At the rev-vdW-DF2 level, Ga2SeTe2 (R3m) shows a V/N of 25.4 Å³ per atom.

According to PBEsol, Al4As3Sb (#8) ((010) plane strained biaxially by +3%) has a lowest optical phonon frequency at Γ (imaginary shown as negative) of 61.02 cm^-1.